First-principles data

Crystal & Space group & Case & Functional & Result \\
\hline
La₂AgAl₇ & P4mm & - & r2SCAN meta-GGA & lattice constant a 4.360 Å; lattice constant c 11.11 Å \\
tungsten hemiboride & I4/mcm & gallium substituting for tungsten (GaW), 1 out of 16 & r2SCAN meta-GGA & lattice constant a 5.568 Å; lattice constant c 4.728 Å; mean distance from the doped site to its 15 nearest neighbours 2.770 Å; change in volume per atom -0.417 % \\